Simulation summary

compound & symmetry & system & expt. & theory & largest on-site spin moment [μ_B] \\
\hline
Bi1 Cs2 Li1 & Cmcm & neutral bismuth vacancy defect, cell size N$_{atoms}$ = 32 & - & PBE0-1/3 & 0.015 \\
Bi1 Cu1 O3 & - & slab model of the (100) surface, ca. 10 Å thick, in the ordered crystal's own setting, outermost Bi sites occupied by P & - & HSE06 & 0.705 \\
F4 Ni1 Sr1 & - & slab model of the (010) surface, ca. 7 Å thick, in the ordered crystal's own setting, outermost F sites occupied by H & - & HSE06 & 1.698 \\
Al1 F5 Mn1 & Cmcm & - & Al1 F5 Mn1 (phase not stated): ordered moment = 4.05 μB (for Mn, 1.2 K) & LDA & 4.881 \\